Simulation summary

zinc telluride (ZnTe) [F4̄3m], (110) surface, 6.4 Å film by GGA-PBEsol → surface energy γ 0.36 J/m²; vs measured: surface energy = 0.56 J/m² ((110) face, fracture energy, fracture experiments)